First-principles data

r²SCAN+rVV10 run on tetragonal HfO2(001)/LaCuOS(001) stack finished: shortest distance across the interface = 1.96 Å
r²SCAN+rVV10 run on CaS(100)/SrBi2Ta2O9(100) stack finished: shortest distance across the interface = 2.27 Å, interface dipole potential step ΔV = -1.73 eV
r²SCAN+rVV10 run on hexagonal Co(0001)/BiF3(100) stack finished: shortest distance across the interface = 2.04 Å, interface dipole potential step ΔV = 0.545 eV
r²SCAN+rVV10 run on Ru(10-10)/BaO(100) stack finished: shortest distance across the interface = 2.09 Å, interface dipole potential step ΔV = 3.41 eV
r²SCAN+rVV10 run on hexagonal Co(0001)/PbCl2(001) stack finished: shortest distance across the interface = 2.35 Å, interface dipole potential step ΔV = 1.13 eV
r²SCAN+rVV10 run on P63/mmc Ti(10-10) on Pm-3m TlBr(110) finished: shortest distance across the interface = 2.58 Å, interface dipole potential step ΔV = -0.404 eV
r²SCAN+rVV10 run on NdAlO3(10-14)/BiAlO3(11-20) stack finished: shortest distance across the interface = 1.88 Å
r²SCAN+rVV10 run on ZrB12(110)/MgO(100) stack finished: shortest distance across the interface = 1.52 Å, interface dipole potential step ΔV = 3.37 eV
r²SCAN+rVV10 run on YNi2(110)/BeS(110) stack finished: shortest distance across the interface = 2.18 Å, interface dipole potential step ΔV = -0.494 eV
r²SCAN+rVV10 run on Ag2F(10-10)/ZnF2(110) stack, fit 2 finished: shortest distance across the interface = 1.94 Å, interface dipole potential step ΔV = -0.598 eV
r²SCAN+rVV10 run on Sr(10-11)/CaO(100) stack finished: shortest distance across the interface = 2.58 Å, interface dipole potential step ΔV = 1.79 eV
r²SCAN+rVV10 run on Ta(110)/AlN(10-10) stack finished: shortest distance across the interface = 2.17 Å, interface dipole potential step ΔV = 1.18 eV